[DFT-PBEsol] Ca3Sr3As4P2 [#189], on the lattice of Ba3Sr3As4P2: density of states within about 0.4 eV of the Fermi level = 0.147 states/eV per atom
[BEEF-vdW] BaCaAg2As2 [#164], +1% biaxial strain in the (11-20) plane: lowest optical phonon at the zone centre (negative if imaginary) = 38.97 cm⁻¹
[DFT-r2SCAN] Ce4Mn4SiGe3 [I4mm], at 20 GPa: volume = 16 Å³/atom
[DFT-PBEsol] Fe7Al2 [#164], at 9 GPa: lowest optical phonon at the zone centre (negative if imaginary) = 149.3 cm⁻¹
[HSE03] AgNi2AlO4 [I-42m], +2.4% biaxial strain in the (110) plane: volume = 12 Å³/atom
[PBEsol+DMFT] HfTiSi [#129]: largest lasting moment of a d shell in the paramagnet = 0.268 μB, largest instantaneous moment of a d shell = 1.654 μB, mass enhancement of the quasiparticles = 1.219
[DFT-HSE06] Zn3PdAg [#15], at 7.5 GPa: lowest optical phonon at the zone centre (negative if imaginary) = 55.37 cm⁻¹
[DFT (LDA)] Sr2TiNbO6 [#87]: density of states within about 0.2 eV of the Fermi level = 0.206 states/eV per atom
[DFT (LDA)] Hf2H4Se3S [#8]: calculated band gap = 0.6 eV
[PET-MAD-S 1.6 (machine-learned potential)] Sn3Ge3N8 [#166]: shear modulus (Hill average) = 119.2 GPa, Young's modulus (Hill average) = 299.0 GPa, elastic constant C11 = 388.6 GPa, elastic constant C12 = 123.6 GPa, elastic constant C13 = 85.92 GPa, elastic constant C33 = 455.8 GPa
[SCAN+rVV10] Bi2O2Se [I4/mmm]: calculated smallest direct gap = 1.721 eV
[DFT-r2SCAN] BaSrHf2O6 [#146], +2.25% shear strain between [0001] and [11-20]: calculated band gap = 5.1 eV
[r2SCAN+SOC] Sc2SnSeS3 [Cm]: volume = 25 Å³/atom
[DFT-r2SCAN] Au2AgZn [P4/mmm], at 16 GPa: density of states within about 0.2 eV of the Fermi level = 0.242 states/eV per atom, mean Fermi velocity = 12.77 10⁵ m/s
[DFT-r2SCAN] TaTi3Mo4 [#47]: energy of formation = -0.1 eV/atom
[DFT-HSE06] Ba2IrZnO6 [#225] (remark: not the ground state): net moment = 0.3 μB/atom
[DFT-HSE06] BeZnCd4Se6 [#8]: calculated smallest direct gap = 2.012 eV, hole mass (harmonic mean over directions) = 0.345 m_e, shear modulus (Hill average) = 21.84 GPa, Young's modulus (Hill average) = 58.00 GPa, Poisson's ratio (Hill average) = 0.328, longitudinal speed of sound in a polycrystal = 3.969 km/s
[PET-OMAD-S (machine-learned potential)] MoAs [P-6m2], on the lattice of MoP: lowest optical phonon at the zone centre (negative if imaginary) = 339.2 cm⁻¹
[PET-OMat-S (machine-learned potential)] In4AlAs5 [#82]: energy of formation = -0.3 eV/atom
[r2SCAN+rVV10] Ag4SiGeTe6 [#8]: volume = 30 Å³/atom
[DFT-r2SCAN] HgSiS [#31]: lowest optical phonon at the zone centre (negative if imaginary) = 24.38 cm⁻¹
[DFT-r2SCAN] LaGaOSe2 [#39]: hole mass (harmonic mean over directions) = 0.529 m_e
[DFT-PBEsol] Rb2KAt3 [P-3m1]: bulk modulus = 10 GPa
[DFT-PBEsol] CuAlSSe [#9]: volume = 20 Å³/atom
[mBEEF] A15 Nb3Si [Pm-3n], +3% biaxial strain in the (001) plane: density of states within about 0.2 eV of the Fermi level = 1.201 states/eV per atom, energy relative to the unstrained cell = 28.39 meV/atom, mean in-plane stress, positive in tension = 9.292 GPa
[SevenNet-0 (machine-learned potential)] La5YO9 [#157]: energy of formation = -3.5 eV/atom
[DFT-PBEsol] strontium hexafluorozirconate (SrZrF6) [#225] (remark: without LO-TO splitting): top optical phonon = 611 cm-1
[DFT-PBEsol] BaSrAu4 [#12]: volume = 26 Å³/atom
[SevenNet-0+D3(BJ) (machine-learned potential)] bismuth sulfochloride (BiSCl) [#156], on the lattice of BiSBr (remark: without LO-TO splitting): top optical phonon = 244 cm-1
[r2SCAN+rVV10] MgNb2Ni3 [P4/mmm], +1.6% biaxial strain in the (001) plane: density of states within about 0.2 eV of the Fermi level = 0.766 states/eV per atom
[TASK] ScAlN2 [#156], at 2.5 GPa: calculated band gap = 4.2 eV
[PET-MAD-S 1.6 (machine-learned potential)] Hg6S5Se [#25]: lowest optical phonon at the zone centre (negative if imaginary) = 17.69 cm⁻¹